Simulation summary

Crystal & Symmetry & System & Theory & Wave-like tunneling fraction of κ$_{L}$ at 300 K from the Boltzmann transport equation with a machine learning potential [%] & 4-phonon scattering normalised by total scattering for heat-transporting modes at 300 K (phonon Boltzmann equation, MLFF) [%] & MLIP-BTE mean free path Λ$_{50}$ at 50% thermal conductivity accumulation at 300 K [nm] & 300 K lattice thermal conductivity (LTC) along a from the Peierls–Boltzmann equation using a machine-learned potential [W m-1 K-1] & b-axis lattice thermal conductivity at 300 K (machine-learned interatomic potential, phonon BTE) [W m-1 K-1] & c-axis lattice thermal conductivity at 300 K from the Boltzmann transport equation with a machine-learned potential [W m-1 K-1] & observed \\
\hline
VPO$_{4}$ & #63 & temperature: 300 & Boltzmann equation in PET-OMat, on a structure that the potential relaxed and DFT didn't & 1.70 & 4.3 & 37.2 & 18.90 & 15.02 & 14.67 & - \\
TaSbO5 & Cc & temperature: 300 & Boltzmann equation in PET-MAD, on a structure that the potential relaxed and DFT didn't & 2.00 & 3.0 & 67.3 & 10.99 & 13.04 & 17.24 & - \\
MgAlBO$_{4}$ & #62 & temperature: 300 & Boltzmann equation in PET-MAD, on a structure that the potential relaxed and DFT didn't & 2.95 & 3.1 & 39.1 & 21.83 & 11.68 & 21.02 & - \\
calcium platinum oxide Ca$_{2}$Pt$_{3}$O$_{8}$ & #166 & temperature: 300 & Boltzmann equation in PET-MAD, on a structure that the potential relaxed and DFT didn't & 1.13 & 3.4 & 103.7 & 26.53 & 26.53 & 12.95 & - \\
Y3Cu3O7 & P63/m & temperature: 300 & Boltzmann equation in PET-OMat, on a structure that the potential relaxed and DFT didn't & 5.87 & 7.7 & 101.2 & 6.70 & 6.70 & 5.89 & - \\
TiGe$_{2}$O$_{6}$ & #136 & temperature: 300 & Boltzmann equation in PET-MAD, on a structure that the potential relaxed and DFT didn't & 3.76 & 3.9 & 49.9 & 17.77 & 17.77 & 23.92 & - \\
MgBe2Cl6 & Pbcn & temperature: 300 & Boltzmann equation in PET-MAD, on a structure that the potential relaxed and DFT didn't & 28.89 & 10.9 & 7.0 & 0.91 & 0.97 & 1.51 & - \\
barium gallium nitride Ba$_{3}$GaN$_{3}$ & #62 & temperature: 300 & Boltzmann equation in PET-MAD, on a structure that the potential relaxed and DFT didn't & 20.11 & 7.9 & 17.3 & 1.22 & 1.83 & 1.14 & - \\
nickel palladium oxide NiPd$_{4}$O$_{5}$ & #40 & temperature: 300 & Boltzmann equation in PET-OMat, on a structure that the potential relaxed and DFT didn't & 1.54 & 10.4 & 133.8 & 45.81 & 33.59 & 40.94 & - \\
Na6Bi2Mg3HgO12 & P2 & temperature: 300 & Boltzmann equation in PET-MAD, on a structure that the potential relaxed and DFT didn't & 20.32 & 5.5 & 14.0 & 2.74 & 2.15 & 1.94 & - \\
aluminum oxide Al$_{2}$O$_{3}$ & #167 & temperature: 300 & Boltzmann equation in PET-MAD, on a structure that the potential relaxed and DFT didn't & 2.32 & 3.9 & 38.6 & 29.85 & 29.85 & 33.62 & thermal conductivity 30.3 W/(m K) (sapphire, single crystal, in the basal plane, 298 K), thermal conductivity 0.42 W/(cm K) (sapphire, single crystal, along c) \\
GdAlB$_{2}$O$_{6}$ & #148 & temperature: 300 & Boltzmann equation in PET-OMat, on a structure that the potential relaxed and DFT didn't & 7.01 & 5.3 & 19.3 & 6.49 & 6.49 & 6.50 & - \\